PBEsol gives orthorhombic antipolar HfO₂ (space group No. 61, Pbca) containing scandium on 3.12% and niobium on 3.12% of its cation sites (stress-free, one quasi-random Hf30ScNbO64 cell) (remark: not checked against measurements) a computed band gap (counting any defect levels) of 3.19 eV.
HSE06 on r²SCAN+rVV10 geometries gives In-substituted wurtzite Ga₀.₇₅Sc₀.₂₅N (2.08% cation-site substitution) (stress-free, one quasi-random Ga35Sc12InN48 cell, uniform polarization reversal through the layered hexagonal structure) a computed band gap (at the transition state) of 2.75 eV.
HSE06 on r²SCAN+rVV10 geometries gives Y-substituted wurtzite Al₀.₇₅Sc₀.₂₅N (8.33% cation-site substitution) ((0001) film at +1% biaxial strain, one quasi-random Al32Sc12Y4N48 cell, lowest unconstrained path found for polarization reversal in 48 formula units) a computed band gap (at the transition state) of 3.87 eV.
HSE06 on r²SCAN+rVV10 geometries predicts that Zn-Zr co-doped wurtzite AlN with 8.33% Zn and 8.33% Zr on the cation sites ((0001) film at -2% biaxial strain, one quasi-random Al40Zn4Zr4N48 cell) (remark: this method missed its lab check) has a computed band gap (counting any defect levels) of 3.57 eV.